Cu₂HgSiSeS₃ (space group Cm) by r²SCAN + spin-orbit coupling (remark: The undoped crystal's own electrons and holes change the coefficient by 10 μV/K or more up to 10¹⁸ per cm³ at 600 K and up to 10¹⁹ at 900 K, and the second set's often at heavier doping and lower temperature too. Those values, of which some even have their sign reversed, hang on the gap, and on giving electrons and holes the same relaxation time. r2SCAN usually makes a gap too narrow. HSE06 gives these bands a gap of 1.39 eV) => intrinsic Seebeck coefficient at room temperature -641 μV/K, intrinsic Seebeck coefficient at 600 K -316 μV/K, intrinsic Seebeck coefficient at 900 K -223 μV/K
CuMn2InSe4 (space group I-42m) by r²SCAN+rVV10 => max. phonon frequency 244 cm-1, maximum ωLO(Γ) 244 cm-1, average phonon frequency ⟨ω⟩ 146 cm-1, first-moment Debye temperature 280 K, largest frequency gap in the phonon band structure 12 cm-1, zero-point vibrational energy 27.2 meV/atom
Co₃GaAl₂ (space group P4/mmm) by r²SCAN => average vibrational frequency of the cobalt atoms 222 cm-1, average vibrational frequency of the gallium atoms 199 cm-1, average vibrational frequency of the aluminum atoms 329 cm-1
Hg₃VS₂F₆ (space group C2/m), at 300 K by r²SCAN+U+rVV10 => median mean free path of heat-carrying phonons 9.9 nm, thermal-conductivity-weighted median phonon group velocity 1.4 km/s, median τph (heat carriers) 7.9 ps